compound; case; functional; remark; ¹¹B Fermi contact term A_iso [MHz]; ¹¹B anisotropic hyperfine constant b (A∥ = a + 2b) [MHz]
h-BN; pair made of N on the B site and N on the B site, at the measured lattice, charge -1, spin 1/2, about C1 symmetry, nucleus: B with 3 N at 1.43 to 1.44 Å, 2.43 Å from the atom with the most spin; HSE; "a lower, rearranged state exists; in a test radical the isotropic part was over 25% off the all-electron value"; 13.8; 1.93